Calculated properties

tetragonal ScMnRu₂ in P4/mmm, no. 123 / r2SCAN / V/N 14.8 A^3/atom